Compound; Symmetry; Theory; Surface energy [J/m²]
(102)-oriented tetragonal CuPN₂ surface; I4̄2d, tetragonal; r2SCAN; 1.65
(0001)-oriented trigonal Li₃ScBi₂ surface; P3̄m1, trigonal; r2SCAN; 0.45